DFT results

| compound | space group | method | mean atomic volume [A^3/atom] |
|---|---|---|---|
| InIrO4 | P21/c | DFT-PBEsol | 11.7 |
| Sr2AgPdAu8 | P-6m2 | MACE-MPA-0 (machine-learned potential) | 21.8 |